{"compound": "NaSrGd2Y3O5Cl6", "space_group": "Cm", "method": "HSE06", "formation enthalpy [eV atom⁻¹]": -2.90}